formula	symmetry	case	theory	smallest-magnitude principal component of the carbon-13 HFC tensor [MHz]	intermediate-magnitude principal value of the ¹³C hyperfine tensor [MHz]	largest-magnitude principal value of the ¹³C hyperfine tensor [MHz]	core contribution to A_iso(¹³C) [MHz]
4H-carborundum	P6_3mc, hexagonal	sulfur substitutional on silicon, 4H polytype, charge -1, spin 1/2, on the quasi-cubic site of Si, about Cs symmetry, nucleus: C with 4 Si at 1.88 to 1.92 Å, 3.14 Å from the atom with the most spin	HSE	41.3	41.3	43.9	0.39